Computed values

## amorphous InGaZnO4 (cooled at 3 K/ps), O atom (bonded to 1 In, 1 Ga and 1 Zn; 3.74 Å from the defect) at an O vacancy holding one H (charge +1; as H on metal; the missing O was bonded to 2 Ga and 2 Zn; nearest metals Zn at 1.6 Å, Zn at 2.2 Å, Ga at 2.3 Å, Ga at 2.6 Å and Ga at 3.5 Å)
DFT (r2SCAN) results
remark: such values missed their lab check; a learned potential made the glass
¹⁷O C_Q: 5.02 MHz
quadrupolar asymmetry parameter ηQ: 0.34